First-principles data

1. delta′-NbN (P63/mmc): r2SCAN density of electronic states g(E) within roughly 0.2 eV on either side of the Fermi level 0.174 states/eV per atom, ⟨v_F⟩ 4.623 10⁵ m/s
2. WReS4 (P-6m2), at 2 GPa: LDA density of electronic states g(E) within roughly 0.2 eV on either side of the Fermi level 0.566 states/eV per atom, largest on-site spin moment 0.000 μB
3. tetragonal WAl4 (I4/m): WC density of electronic states g(E) within roughly 0.2 eV on either side of the Fermi level 0.519 states/eV per atom
4. WMo2ReS8, 2D slab, in-plane strain: +2.4%, biaxial: PBE density of electronic states g(E) within roughly 0.2 eV on either side of the Fermi level 0.294 states/eV per atom, total energy per atom referenced to zero strain 12.98 meV/atom, mean in-plane 2D stress (positive = tensile) 2.966 N/m
5. B2 FeCo: PBEsol density of electronic states g(E) within roughly 0.2 eV on either side of the Fermi level 0.751 states/eV per atom, ⟨v_F⟩ 3.419 10⁵ m/s, spin polarisation in the vicinity of the Fermi level -62.21 %, largest on-site spin moment 2.754 μB; vs measured: ordered moment 2.9 μB (for Fe, ordered alloy, neutron diffraction and magnetometer)
6. ScVAs3I3 (Pm), +1.2% biaxial strain in the (001) plane: PBE+D3(BJ) density of electronic states g(E) within roughly 0.2 eV on either side of the Fermi level 0.489 states/eV per atom, spin polarisation in the vicinity of the Fermi level 69.10 %, largest on-site spin moment 2.034 μB, total energy per atom referenced to zero strain 1.583 meV/atom, mean in-plane stress (negative in compression) 0.770 GPa
7. TaSnS3Se (P3m1): LDA density of electronic states g(E) within roughly 0.2 eV on either side of the Fermi level 0.461 states/eV per atom
8. tetragonal Ag3In3N2Bi2 (P4mm): PBEsol density of electronic states g(E) within roughly 0.2 eV on either side of the Fermi level 0.399 states/eV per atom
9. tetragonal Al4N2AsSb (P-42m): r2SCAN density of electronic states g(E) within roughly 0.2 eV on either side of the Fermi level 0.226 states/eV per atom
10. tetragonal ordered Sr0.5Ca0.5NbO3 (P4/mmm): r2SCAN density of electronic states g(E) within roughly 0.2 eV on either side of the Fermi level 0.233 states/eV per atom
11. ScNbPS2 (R3m), -1.5% biaxial strain in the (0001) plane: LDA density of electronic states g(E) within roughly 0.2 eV on either side of the Fermi level 0.417 states/eV per atom
12. WAsBr, 2D slab, in-plane strain: +0.5%, biaxial: LDA (remark: doubtful) density of electronic states g(E) within roughly 0.2 eV on either side of the Fermi level 0.249 states/eV per atom
13. C40 TaGe2: PBE density of electronic states g(E) within roughly 0.2 eV on either side of the Fermi level 0.377 states/eV per atom
14. WSnS4, 2D slab: BLYP (remark: doubtful) density of electronic states g(E) within roughly 0.2 eV on either side of the Fermi level 0.240 states/eV per atom
15. hexagonal Ba3C (P63/mcm), biaxially strained by +0.5% in the (0001) plane: RPBE density of electronic states g(E) within roughly 0.2 eV on either side of the Fermi level 0.716 states/eV per atom, total energy per atom referenced to zero strain 0.287 meV/atom, mean in-plane stress (negative in compression) 0.177 GPa
16. trigonal La2Au2GePb (P3m1): WC (remark: doubtful) density of electronic states g(E) within roughly 0.2 eV on either side of the Fermi level 0.136 states/eV per atom